Simulation summary

At the DFT-LDA level, potassium on the lanthanum site (9-fold site) in As5La8P in I-4, No. 82 (on 1 of 16 sublattice sites) (remark: doubtful: it includes the strain energy of another functional's geometry) shows a substitution energy of 1.4 eV.
According to r2SCAN meta-GGA, a neutral missing rhodium atom (next to 4 Mo and 8 Rh) in MoRh2 in Cmcm, No. 63 (36-atom host supercell) has a density of states within about 0.4 eV of the Fermi level of 0.781 states/eV per atom.